compound	space group	case	functional	remark	result
LaZrBiO6	P312	constrained to the LaZrSbO6 lattice	HSE06+BSE	doubtful	E_b (lowest direct exciton) 0.637 eV; real part of the complex refractive index at 589 nm with excitonic effects 2.190
ordered ScP0.25As0.75	Cmmm	uniaxial [010] strain of -3%	DFT-PBEsol	-	average DOS within approximately ±0.2 eV of the Fermi level 0.143 states/eV per atom; elastic strain energy 13.12 meV/atom; σ (uniaxial, tension positive) -7.639 GPa
PbNb2O6	C2/m	(001) plane strained biaxially by +1.5%	DFT-r2SCAN	-	elastic strain energy 3.976 meV/atom; ⟨σ_∥⟩ (tension positive) 2.844 GPa
NaAlS2	R-3m	-	PET-OMAD-S (machine-learned potential)	-	bulk modulus K 60 GPa
CdB2SiO6	R-3	constrained to the CdB2GeO6 lattice	DFT-PBEsol	-	lowest zone-centre optic mode frequency (negative when imaginary) 123.8 cm-1; ε_∞ (isotropic average) 3.569; isotropically averaged refractive index n(λ → ∞) 1.889; linear birefringence (e-ray index minus o-ray index) -0.111
CaAg2Cu4	I4/mmm	-	DFT-HSE06	-	calculated bandgap 0.00 eV
RbY2InS4	P-6m2	+2% biaxial strain in (11-20), no Poisson relaxation	DFT-r2SCAN	without LO-TO splitting	highest Γ-point phonon frequency 303 cm-1
CuO	P42/mmc	-	DFT (LDA)	-	average DOS within approximately ±0.2 eV of the Fermi level 0.565 states/eV per atom; Fermi velocity averaged over the Fermi surface 2.930 10⁵ m/s
KBaSeI	P4/mmm	-	rMS-RPBEl	-	mean atomic volume 42.2 Å³ per atom
As2SiO5	Cmc21	-	DFT-r2SCAN	without LO-TO splitting	highest Γ-point phonon frequency 1128 cm-1
Cu8Ga	I4/mmm	-	SevenNet-l3i5 (machine-learned potential)	without LO-TO splitting	highest Γ-point phonon frequency 224 cm-1
SrFe2SiP	I4mm	-	DFT-r2SCAN	-	average DOS within approximately ±0.2 eV of the Fermi level 0.677 states/eV per atom